Calculated properties

Within LDA, β-copper tetraiodomercurate in I-42m, tetragonal (-1.5% [001] uniaxial strain) (remark: without LO-TO splitting) is found to have a highest zone-center phonon of 160 cm-1.
InAlSe2Te in Cm, monoclinic was studied in rVV10 (remark: without LO-TO splitting), where its highest zone-center phonon equals 296 cm-1.
Within SevenNet-0 (machine-learned potential), SnGe6Si in I-4, tetragonal (remark: without LO-TO splitting) is found to have a highest zone-center phonon of 300 cm-1.
Within SevenNet-0 (machine-learned potential), intermetallic CdRuNiPb in F-43m, cubic (remark: without LO-TO splitting) is found to have a highest zone-center phonon of 135 cm-1.
CaCu3B in P-6m2 was studied in MACE-MPA-0 (machine-learned potential) (remark: without LO-TO splitting), where its highest zone-center phonon equals 336 cm-1.
VNb3CN3 in P3m1, trigonal was studied in PBEsol (remark: without LO-TO splitting), where its highest zone-center phonon equals 686 cm-1.
Within PBEsol, SnZrPb2O7 (tin zirconium lead oxide) in C2, monoclinic (remark: without LO-TO splitting) is found to have a highest zone-center phonon of 657 cm-1.
Within SevenNet-0 (machine-learned potential), Pb3ZnSe4 (lead zinc selenide) in I-42m, tetragonal (in the unit cell of Hg3ZnSe4) (remark: without LO-TO splitting) is found to have a highest zone-center phonon of 234 cm-1.